First-principles data

HISS run on ordered GaP0.5Sb0.5 in I-42d, (110) surface plane, t_film = 16.3 Å (remark: doubtful: it includes the strain energy of another functional's geometry) finished: surface energy γ = 0.7 J/m2
vdW-DF-C09 run on VAgAl2 in P4/mmm, (110) surface plane, t_film = 5.8 Å (remark: doubtful: it includes the strain energy of another functional's geometry) finished: surface energy γ = 1.9 J/m2
DFT-LDA run on BaCaCdAs2 in Cmc2_1, (100) surface plane, t_film = 6.6 Å (remark: doubtful: it includes the strain energy of another functional's geometry) finished: surface energy γ = 1.0 J/m2
WC run on GaAl2P2Sb in I-4m2, (100) surface plane, t_film = 4.0 Å (remark: doubtful: it includes the strain energy of another functional's geometry) finished: surface energy γ = 0.6 J/m2